Calculations on the reaction Ti(N(CH3)2)2Cl* + AlH3Cl* → TiH(N(CH3)2)2Cl* + AlH2Cl* on Al-terminated Al3Ti(110) with optB88-vdW//rev-vdW-DF2 (remark: this method puts whole depositions too far uphill) yield an energy change of the surface reaction, each species adsorbed on its own of -0.39 eV.
Calculations on the reaction between adsorbed acetylacetonate and adsorbed atomic oxygen forming CH3C(O)CC(CH3)O* and OH* on Mo(110) (acac: acetylacetonate) with rev-vdW-DF2 (remark: not checked against measurements) yield an energy change of the surface reaction, each species adsorbed on its own of 0.59 eV.
Calculations on the elementary reaction *Al(Me-amd)(C2H5)2 → *Al(Me-amd)(C2H5) + *C2H5 on IrAl(110) (Al/Ir termination) (Me-amd: N,N'-dimethylacetamidinate) with optB88-vdW//rev-vdW-DF2 (remark: this method puts whole depositions too far uphill) yield an energy change of the surface reaction, each species adsorbed on its own of -0.37 eV.
With r²SCAN+rVV10//rev-vdW-DF2, we obtain for the conversion of adsorbed MoF5 and adsorbed SiH3 into adsorbed MoF4 and adsorbed SiH3F on Si-terminated Mo3Si(110) (remark: this method puts whole depositions too far uphill; a bond is so stretched that an adsorbate may be little more than its pieces) an energy change of the surface reaction, each species adsorbed on its own of -0.91 eV.